First-principles data

[r2SCAN on HSE06 geometries] monoclinic ZrO2 (P21/c), Ge on Zr's site next to Ta on Zr's site, charge 0, spin 1/2, about C1 symmetry, nucleus: Zr with 7 O at 2.05 to 2.28 Å, 3.65 Å from the atom with the most spin (remark: this charge is never the stable one): net spin within the atom's Voronoi cell = 0.012 electrons
[r2SCAN on HSE06 geometries] m-HfO2, La substituting for Hf, charge +2, spin 3/2, about C1 symmetry, nucleus: Hf with 7 O at 2.05 to 2.18 Å, 7.86 Å from the atom with the most spin (remark: a lower, rearranged state exists): net spin within the atom's Voronoi cell = -0.020 electrons
[DFT-HSE06] diamond-cubic Ge (Fd-3m), vacancy of Ge next to interstitial H, at the measured lattice, charge -2, spin 1/2, about Cs symmetry, nucleus: Ge with 4 Ge at 2.45 to 2.46 Å, 4.27 Å from the atom with the most spin, mean of 2 alike (remark: probably depends on the cell's size; sensitive to the k-mesh): net spin within the atom's Voronoi cell = 0.019 electrons, site-projected net spin of s character (PAW sphere) = 0.001 electrons, integrated p spin density inside the atomic PAW sphere = 0.011 electrons
[DFT-HSE06] HfZrO4 (Pc, no. 7), La–Ti complex (La(Zr)–Ti(Hf)), polar orthorhombic phase, Hf and Zr in alternate (001) planes, charge 0, spin 1/2, about C1 symmetry, nucleus: Hf with 7 O at 2.01 to 2.32 Å, 2.14 Å from the atom with the most spin (remark: a lower, rearranged state exists): net spin within the atom's Voronoi cell = -0.001 electrons, integrated p spin density inside the atomic PAW sphere = 0.001 electrons, Nd↑ − Nd↓ in the atom's PAW sphere = -0.002 electrons